Simulation summary

With PBE0-D3(BJ)//ωB97X-D3(BJ), we obtain for the gas-phase dissociative electron attachment e⁻ + MoCl3Br → MoCl3⁻ + Br (remark: not checked against measurements) a minimum energy thermochemically required for the reaction at 0 K of 0.45 eV.

Calculations on the gas-phase dissociative electron attachment e⁻ + TaF4(NHMe) → TaF4 + NHMe⁻ with r²SCAN-D4//ωB97X-D3(BJ) (remark: not checked against measurements) yield a minimum energy thermochemically required for the reaction at 0 K of 3.64 eV.

Calculations on the gas-phase dissociative electron attachment e⁻ + Hf(CH2tBu)Cl3 → Hf(CH2tBu)Cl2 + Cl⁻ with r²SCAN-D4//ωB97X-D3(BJ) (remark: not checked against measurements) yield a minimum energy thermochemically required for the reaction at 0 K of 1.82 eV.

With ωB97M-V//ωB97X-D3(BJ), we obtain for the gas-phase reaction e + GeH2(NH2) → GeH(NH2) + H⁺ + 2e (remark: not checked against measurements) a minimum energy thermochemically required for the reaction at 0 K of 15.09 eV.

Calculations on H-atom loss on electron ionization of gaseous CH2FCH2 (products: C2H3F⁺ + H + 2 e⁻) (parent molecule: 2-fluoroethyl radical) with B2GP-PLYP-D3(BJ)//ωB97X-D3(BJ) (remark: not checked against measurements) yield a minimum energy thermochemically required for the reaction at 0 K of 11.50 eV.

With ωB97M-V//ωB97X-D3(BJ), we obtain for the gas-phase dissociative ionization e⁻ + acac → CH3C(O)CHCO⁺ + CH3 + 2 e⁻ (parent molecule: the neutral radical of the acetylacetonato ligand) (remark: not checked against measurements) a minimum energy thermochemically required for the reaction at 0 K of 10.70 eV.

Calculations on dissociative electron ionisation of isolated RhF2(OH) (products: RhF2, OH⁺, 2 e⁻) with PBE0-D3(BJ)//ωB97X-D3(BJ) (remark: not checked against measurements) yield a minimum energy thermochemically required for the reaction at 0 K of 14.94 eV.

With CCSD(T)//ωB97X-D3(BJ), we obtain for the gas-phase dissociative electron attachment e⁻ + SbClBr → SbBr + Cl⁻ (remark: not checked against measurements) a minimum energy thermochemically required for the reaction at 0 K of -0.41 eV.

With B2GP-PLYP-D3(BJ)//ωB97X-D3(BJ), we obtain for the gas-phase dissociative electron attachment e⁻ + InH2(OMe) → InH(OMe)⁻ + H (remark: not checked against measurements) a minimum energy thermochemically required for the reaction at 0 K of 1.05 eV.

With CCSD(T)//ωB97X-D3(BJ), we obtain for the formation of the SiCl2(NSi2H6)⁺/Cl⁻ ion pair in electron collisions with free SiCl3(NSi2H6) molecules (remark: not checked against measurements) a minimum energy thermochemically required for the reaction at 0 K of 8.11 eV.

With r²SCAN-D4//ωB97X-D3(BJ), we obtain for the gas-phase ion-pair formation e⁻ + PdBr2 → PdBr⁺ + Br⁻ + e⁻ (remark: not checked against measurements) a minimum energy thermochemically required for the reaction at 0 K of 7.99 eV.

Calculations on the gas-phase dissociative ionization e⁻ + GaCl2(OiPr) → GaCl2⁺ + OiPr + 2 e⁻ with PBE0-D3(BJ)//ωB97X-D3(BJ) (remark: not checked against measurements) yield a minimum energy thermochemically required for the reaction at 0 K of 11.71 eV.

Calculations on the gas-phase dissociative electron attachment e⁻ + AlCl(NMe2) → AlCl⁻ + NMe2 with B2GP-PLYP-D3(BJ)//ωB97X-D3(BJ) (remark: not checked against measurements) yield a minimum energy thermochemically required for the reaction at 0 K of 1.87 eV.

Calculations on the gas-phase dissociative electron attachment e⁻ + BMe(OEt) → B(OEt) + CH3⁻ with ωB97M-V//ωB97X-D3(BJ) (remark: not checked against measurements) yield a minimum energy thermochemically required for the reaction at 0 K of 2.22 eV.

With ωB97M-V//ωB97X-D3(BJ), we obtain for the formation of the MoF3⁺/F⁻ ion pair in electron collisions with free MoF4 molecules (remark: not checked against measurements) a minimum energy thermochemically required for the reaction at 0 K of 10.69 eV.

Calculations on the gas-phase dissociative electron attachment e⁻ + CH3CF=CH2 → CH2=CF⁻ + CH3 (parent molecule: 2-fluoropropene) with ωB97M-V//ωB97X-D3(BJ) (remark: not checked against measurements) yield a minimum energy thermochemically required for the reaction at 0 K of 3.01 eV.

With r²SCAN-D4//ωB97X-D3(BJ), we obtain for the formation of the IrI3⁺/I⁻ ion pair in electron collisions with free IrI4 molecules (remark: not checked against measurements; a ground state's spin is unsure) a minimum energy thermochemically required for the reaction at 0 K of 6.89 eV.

Calculations on the gas-phase dissociative ionization e⁻ + SnH3(NHMe) → SnH2(NHMe)⁺ + H + 2 e⁻ with PBE0-D3(BJ)//ωB97X-D3(BJ) (remark: not checked against measurements) yield a minimum energy thermochemically required for the reaction at 0 K of 9.66 eV.

Calculations on dissociative electron attachment to gas-phase Mo(CO)4(PH3) producing Mo(CO)3(PH3)⁻ and CO with PBE0-D3(BJ)//ωB97X-D3(BJ) (remark: not checked against measurements) yield a minimum energy thermochemically required for the reaction at 0 K of 0.51 eV.

Calculations on the electron-induced heterolysis Ir(OAc)2 → Ir(OAc)⁺ + OAc⁻ in the gas phase with ωB97M-V//ωB97X-D3(BJ) (remark: not checked against measurements) yield a minimum energy thermochemically required for the reaction at 0 K of 9.50 eV.

With ωB97M-V//ωB97X-D3(BJ), we obtain for the gas-phase dissociative electron attachment e⁻ + SiF3(OMe) → SiF3⁻ + OCH3 (remark: not checked against measurements) a minimum energy thermochemically required for the reaction at 0 K of 2.84 eV.

With B2GP-PLYP-D3(BJ)//ωB97X-D3(BJ), we obtain for the loss of Cl⁻ from TaCl(NH2) on gas-phase electron attachment to leave neutral Ta(NH2) (remark: not checked against measurements; a ground state's spin is unsure; spin-contaminated) a minimum energy thermochemically required for the reaction at 0 K of 1.52 eV.

With PBE0-D3(BJ)//ωB97X-D3(BJ), we obtain for the gas-phase reaction e + GeH2I → GeH2 + I⁺ + 2e (remark: not checked against measurements) a minimum energy thermochemically required for the reaction at 0 K of 12.37 eV.

Calculations on the formation of the NH⁺/O⁻ ion pair in electron collisions with free HNO molecules with CCSD(T)//ωB97X-D3(BJ) (remark: not checked against measurements; a ground state's spin is unsure; spin-contaminated) yield a minimum energy thermochemically required for the reaction at 0 K of 17.12 eV.